{"formula": "In2Al4NP5", "sg": "P1", "case": "neutral Al vacancy (site 3 of 4), 24-atom cell, from the pure elements", "xc": "GGA-PBEsol", "remark": "doubtful", "E_f [eV]": 2.7}
{"formula": "TaSiC2", "sg": "R3m", "case": "neutral Si vacancy, 28-atom cell, from the pure elements", "xc": "PET-OMat-S (machine-learned potential)", "E_f [eV]": 3.3}
{"formula": "Na7Al3O8", "sg": "No. 2", "case": "neutral vacant sodium site (site 7 of 7), 36-atom cell, from the pure elements", "xc": "r2SCAN meta-GGA", "E_f [eV]": 3.7}
{"formula": "Ba3AlNbO7", "sg": "No. 107", "case": "neutral interstitial lithium, 24-atom cell, from the pure elements", "xc": "SevenNet-0 (machine-learned potential)", "E_f [eV]": -0.7}
{"formula": "GaAlB2N4", "sg": "No. 156", "case": "neutral vacant nitrogen site (next to 4 B), 32-atom cell, from the pure elements", "xc": "GGA-PBE", "remark": "doubtful: it includes the strain energy of another functional's geometry", "E_f [eV]": 5.7}
{"formula": "fluorite-type LaH2", "sg": "No. 225", "case": "neutral vacant lanthanum site, 48-atom cell, H-rich", "xc": "GGA-PBEsol", "E_f [eV]": 1.7}
{"formula": "Al2Cu", "sg": "No. 47", "case": "neutral copper on the aluminum site (next to 8 Al and 4 Cu), 36-atom cell, Al-rich", "xc": "PET-OMat-S (machine-learned potential)", "E_f [eV]": -0.1}
{"formula": "ordered Si2.5Ge0.5C2", "sg": "No. 8", "case": "neutral vacant silicon site (next to 3 C), 30-atom cell, from the pure elements", "xc": "PET-OMat-S (machine-learned potential)", "E_f [eV]": 0.8}
{"formula": "Ba2ZnO3", "sg": "No. 15", "case": "neutral vacant oxygen site (site 3 of 4), 24-atom cell, from the pure elements", "xc": "MACE-MPA-0 (machine-learned potential)", "E_f [eV]": 4.3}
{"formula": "ordered W0.5Mo0.5Si2", "sg": "No. 65", "case": "neutral silicon on the molybdenum site, 48-atom cell, from the pure elements", "xc": "DFT-LDA", "E_f [eV]": 5.6}
{"formula": "Ba3N", "sg": "P-31m", "case": "neutral N vacancy, 24-atom cell, Ba-rich", "xc": "GGA-PBEsol", "E_f [eV]": 0.6}
{"formula": "B20 CoSi", "sg": "No. 198", "case": "neutral silicon on the cobalt site, 32-atom cell, Co-rich", "xc": "GGA-PBE", "E_f [eV]": 4.8}
{"formula": "Ga2AlPAs2", "sg": "No. 119", "case": "neutral vacant aluminum site, 30-atom cell, from the pure elements", "xc": "GGA-PBEsol", "E_f [eV]": 3.7}
{"formula": "BaHg", "sg": "No. 221", "case": "neutral vacant barium site, 32-atom cell, Hg-rich", "xc": "PET-MAD-S 1.6 (machine-learned potential)", "E_f [eV]": 0.8}
{"formula": "BiSb3S2Te4", "sg": "No. 1", "case": "neutral tellurium on the antimony site (site 2 of 3), 30-atom cell, from the pure elements", "xc": "MACE-MPA-0 (machine-learned potential)", "remark": "doubtful: it relaxed to a cell whose proportions differ from the given one's by over 8%", "E_f [eV]": 0.8}
{"formula": "YLuTa2O8", "sg": "No. 3", "case": "neutral lutetium self-interstitial, 24-atom cell, from the pure elements", "xc": "SevenNet-l3i5+D3(BJ) (machine-learned potential)", "E_f [eV]": 2.7}
{"formula": "Ag2AlGaTe4", "sg": "No. 82", "case": "neutral vacant aluminum site, 32-atom cell, from the pure elements", "xc": "r2SCAN meta-GGA", "E_f [eV]": 3.1}
{"formula": "Cu4InGa3O8", "sg": "No. 10", "case": "neutral vacant copper site (site 1 of 2), 32-atom cell, from the pure elements", "xc": "r2SCAN+D3(BJ)-ATM", "E_f [eV]": 1.3}
{"formula": "Ag6InSn", "sg": "No. 123", "case": "neutral vacant indium site, 32-atom cell, from the pure elements", "xc": "PET-MAD-S 1.6 (machine-learned potential)", "E_f [eV]": 1.1}
{"formula": "TiBr3", "sg": "R-3", "case": "neutral Ti-on-Br antisite, 32-atom cell, Ti-rich", "xc": "r2SCAN meta-GGA", "remark": "doubtful: it includes the strain energy of another functional's geometry", "E_f [eV]": 0.0}
{"formula": "chalcopyrite ZnGeAs2", "case": "neutral vacant germanium site, 32-atom cell, from the pure elements", "xc": "GGA-PBE", "E_f [eV]": 2.9}
{"formula": "Sc2InN3", "sg": "No. 139", "case": "neutral vacant nitrogen site (next to 1 In and 5 Sc), 30-atom cell, from the pure elements", "xc": "SevenNet-0+D3(BJ) (machine-learned potential)", "E_f [eV]": 4.1}
{"formula": "Be2Ir4GaAl", "sg": "No. 166", "case": "neutral vacant iridium site (next to 1 Al, 4 Be and 3 Ga), 32-atom cell, from the pure elements", "xc": "GGA-PBEsol", "E_f [eV]": 2.0}
{"formula": "Hf4CNS2", "sg": "No. 164", "case": "neutral interstitial boron, 32-atom cell, from the pure elements", "xc": "SevenNet-l3i5 (machine-learned potential)", "E_f [eV]": 1.6}